Task: estimate the ωB97X-D3(BJ) result for gaseous WH2F (name: fluorodihydridotungsten).
Answer: W(center)–H(ligand) distance 1.718 Å, r(W-F) 1.867 Å, ∠F–W–H 118 ° and H–W–H valence angle 112 °

Task: estimate the ωB97X-D3(BJ) result for the ligand-exchange pathway from WBr5 + Si2H6 to WHBr4 + SiH3SiH2Br in the gas phase.
Answer: new W–H bond length in the first product 1.67 Å, W–H Mayer bond order in the first product (new bond) 0.91, first product's Hirshfeld charge on tungsten 0.38 e, length of the newly formed Si–Br bond in the second product 2.23 Å, Mayer bond order (MBO) of the newly formed Si–Br bond in the second product 1.11 and Hirshfeld charge of the reaction-site Si atom in the second product 0.22 e

Q: What does ωB97X-D3(BJ) give for gaseous WH2Cl3 (name: trichlorodihydridotungsten) (remark: a structure keeps a stray imaginary mode)?
A: The W(center)–H(ligand) distance is 1.662 Å, the minimum center–ligand bond length r(W–Cl) is 2.226 Å, the longest W–Cl distance from the central atom to a ligand is 2.259 Å, the smallest Cl–W–Cl valence angle is 110 °, the ∠(Cl–W–Cl)_max is 115 ° and the smallest Cl–W–H bond angle is 80 °.

Q: What does ωB97X-D3(BJ) give for the ligand-exchange pathway from WCl6 + SiH(CH3)3 to WHCl5 + SiCl(CH3)3 in the gas phase?
A: The new W–H bond length in the first product is 1.65 Å, the W–H Mayer bond order in the first product (new bond) is 0.87, the first product's Hirshfeld charge on tungsten is 0.53 e, the length of the newly formed Si–Cl bond in the second product is 2.08 Å, the Mayer bond order (MBO) of the newly formed Si–Cl bond in the second product is 1.09 and the partial atomic charge of silicon in the second product (Hirshfeld method) is 0.39 e.